Calculated properties

SrSnV2WO11 in #9 by r2SCAN → incompressibility 61 GPa
Ba5SrFe4Ga2Si3O21 in #3 by r2SCAN+U → incompressibility 88 GPa
CaThV2O8 in #82 by r2SCAN+U → incompressibility 134 GPa
MgBe4Se4S in #160 by r2SCAN+rVV10 → incompressibility 75 GPa
SrC3Br in #11 by r2SCAN → incompressibility 76 GPa
TiNbO4 in #109 by r2SCAN+U → incompressibility 207 GPa
Rb2KBa2W2O8(AsO4) in #2 by r2SCAN → incompressibility 27 GPa
BaPd3Sb4 in #63 by r2SCAN → incompressibility 72 GPa
Hf3Te2 in #139 by r2SCAN+rVV10 → incompressibility 56 GPa
Ta6O in #70 by r2SCAN → incompressibility 230 GPa
ScSiSe3 in #162 by r2SCAN+rVV10 → incompressibility 31 GPa
Mg3Sn6As8 in #212 by r2SCAN+rVV10 → incompressibility 39 GPa
Tl4PbTeBr8 in #82 by r2SCAN+rVV10 → incompressibility 23 GPa
YSnS2 in #166 by r2SCAN+rVV10 → incompressibility 51 GPa
KLiO in #64 by r2SCAN → incompressibility 40 GPa
LiBeSc2Ti4N7 in #160 by r2SCAN → incompressibility 247 GPa